Calculated properties

When Li₂FeO₃ in C2, No. 5 is calculated with r²SCAN+U, the magnetic moment per atom is 0.00 μB per atom.